CuAu-type InGaAs₂, complex of gallium-site beryllium and arsenic-site tellurium, In/Ga ordered on alternating (001) planes (real alloy mostly random), charge state 0, Cs symmetry; PBEsol at r2SCAN's lattice; mean bond length d_Be–As from the defect Be to its 3 nearest As atoms (64-atom host supercell, 1×1×1 k-mesh) 2.286 Å